Ni₂B/InGaAs₂(001) by r2SCAN → γ_int 1.30 J/m²
NbRh on CdZnTe2(001) by r2SCAN → γ_int 0.74 J/m²